Computed values

Calculations on a Mn<sub>Al</sub> center in AlTi<sub>2</sub>C MAX phase (with 25% manganese) with HISS yield a near-Fermi-level density of states (DOS, window half-width ≈ 0.4 eV) of 0.299 states/eV per atom, an electron spin polarization in an energy window around E<sub>F</sub> of 9.37 %, a M<sub>tot</sub> per cell of 3.411 Bohr magnetons and a highest spin moment of any atom of 4.343 Bohr magnetons.

With PET-OMat-S (machine-learned potential), we obtain for Ga<sub>4</sub>InAs<sub>5</sub> in Cm a lowest q = 0 optical phonon frequency ν<sub>opt</sub> (minus sign if imaginary) of 49.57 cm⁻¹.